Calculated properties

Formula	Case	Theory	Remark	⁷¹Ga QCC (C_Q) [MHz]	Quadrupolar asymmetry parameter η$_{Q}$
amorphous InGaZnO4 of low density (5.24 g/cm³)	Ga atom (bonded to 5 O; 3.59 Å from the defect) at interstitial H (charge -1; as a hydroxyl; nearest metals Zn at 2.4 Å, In at 2.7 Å, Zn at 2.8 Å, In at 2.9 Å and In at 2.9 Å)	r2SCAN meta-GGA	such values missed their lab check; a learned potential made the glass; it may ionize in a larger cell; metals trap two of the electrons, and in HSE06 such forms are almost never as stable as charge +1	12.9	0.79